Simulation summary

We ran HSE06 hybrid DFT on LaLu₃Cr₄C₂Si₄ [Amm2, #38] and found that its formation enthalpy is -0.23 eV per atom. When intermetallic Sr₂Ca [I4/mmm, #139] is calculated with r²SCAN+D4 (remark: doubtful), the mean Fermi velocity ⟨v_F⟩ is 3.421 10⁵ m/s. When the (010) surface of CsZnInP2 [C2/m] (6.2 Å film) is calculated with BEEF-vdW (remark: doubtful: it includes the strain energy of another functional's geometry), the surface energy γ is 0.47 J m-2. When ordered LaIn₀.₅Ga₀.₅ [P4/mmm, #123] is calculated with DFT (PBEsol), the electronic DOS in a window of about ±0.4 eV centered on the Fermi energy is 0.711 states/eV per atom. When a neutral vacancy on the tellurium sublattice (next to 3 Cd and 1 Hg) in Cd₅HgSe₄Te₂ [Cm, #8] (36 atoms per supercell, pure elements as reference) is calculated with HSE06 hybrid DFT, the formation energy is 1.93 eV. We ran r²SCAN+rVV10 on a neutral Ga-on-Al antisite (next to 2 P and 2 Sb) in Ga3Al2P4Sb [Imm2] (50-atom cell, from the pure elements) and found that its formation energy is 0.23 eV. We ran MS-B86bl on a (100) slab of Ti₂NbVO₈ (titanium niobium vanadium oxide) [Imm2, #44] (9.8 Å thick layer) and found that its magnetic moment per atom is 0.17 μB/atom. When a 2D slab of CaS₂C₂O₆F₆ [R3̄, #148] (1-layer slab) is calculated with HSEsol, the calculated E_g (direct) is 8.608 eV. When a (100) slab of Y₂Te₃ (yttrium telluride) [Fddd, #70] (8.6 Å thick layer) is calculated with r2SCAN meta-GGA, the ionization energy is 5.20 eV. When a (010) slab of Rb₂AgTaS₄ (rubidium silver tantalum sulfide) [Fddd, #70] (16.9 Å thick layer) is calculated with TM, the ionization energy is 4.85 eV. When Zn substituting for Al in Fe5Al [P4/mmm] (1 in 4) is calculated with r2SCAN meta-GGA, the electronic DOS in a window of about ±0.4 eV centered on the Fermi energy is 0.606 states/eV per atom, the degree of spin polarisation around E_F is -49.95 %, the total spin magnetic moment of the cell is 51.46 μ_B and the largest atomic spin magnetic moment is 2.871 μ_B. When intermetallic Ni₅Cu₄ [I4/mmm, #139] is calculated with MEAM (force field), the single-crystal elastic constant C44 is 107.5 GPa, the polycrystalline Poisson's ratio ν (Hill average) is 0.309, the longitudinal wave velocity of the polycrystalline aggregate is 5.436 km/s, the polycrystalline transverse sound velocity is 2.859 km/s and the Debye characteristic temperature from elastic data is 424.2 K. We ran PET-OMAD-S (machine-learned potential) on a neutral vacancy on the titanium sublattice (next to 4 Bi and 8 Ti) in intermetallic Ti₇Bi [I4/mmm, #139] (in the bismuth-rich limit, using a cell of 32 atoms) and found that its formation energy is 0.23 eV. We ran PET-OMAD-S (machine-learned potential) on TiWMoAl [F-43m] and found that its formation enthalpy is -0.10 eV per atom. When neutral antisite aluminum on the lithium sublattice in Li₂InAlSe₄ (lithium indium aluminum selenide) [I4̄2m, #121] (40 atoms per supercell, pure elements as reference) is calculated with r2SCAN meta-GGA, the formation energy is 3.14 eV. When La4RuAu [C2/c] is calculated with r2SCAN meta-GGA, the length of lattice vector a is 8.751 Å, the lattice constant b is 12.91 Å, the c-axis length is 6.548 Å, the density is 7.898 g/cc, the average distance from each atom to its closest neighbor is 2.942 Å and the lattice angle β of the conventional cell is 103.9 °. When intermetallic InSn₃Bi [P2₁/m, #11] is calculated with HSE12s+SOC, the electronic DOS in a window of about ±0.2 eV centered on the Fermi energy is 0.466 states/eV per atom. When neutral antisite zirconium on the lithium sublattice (site 2 of 2) in Rb₂Li₂ZrTe₄ (rubidium lithium zirconium telluride) [C2, #5] (36 atoms per supercell, pure elements as reference) is calculated with vdW-DF-C09 (remark: doubtful: it includes the strain energy of another functional's geometry), the formation energy is 1.62 eV. When Ti5NbSb2 [P-4m2] is calculated with r2SCAN meta-GGA, the volume is 17.8 Å3/atom. When a (100) slab of RbLi₂F₃ (rubidium lithium fluoride) [I4/mmm, #139] (7.7 Å thick layer) is calculated with HISS, the calculated E_g (direct) is 8.551 eV. When a (100)-oriented ordered Si₁.₅Ge₀.₅C surface [Pmn2₁, #31] (9.3 Å thick layer) is calculated with vdW-DF3-opt2 (remark: doubtful: it includes the strain energy of another functional's geometry), the surface energy γ is 1.74 J m-2. When a (110)-oriented RbSb₂Se₄ surface [P1̄, #2] (10.6 Å thick layer) is calculated with r2SCAN meta-GGA, the ionization energy is 4.75 eV. When the (100) surface of MgHg2Zn2Te5 [Imm2] (6.7 Å film) is calculated with HSE06 hybrid DFT, the ionization energy is 5.32 eV. We ran r²SCAN+rVV10 on a (110)-oriented Rb₂PdCl₃I surface [Amm2, #38] (8.2 Å thick layer) and found that its calculated E_g is 1.44 eV.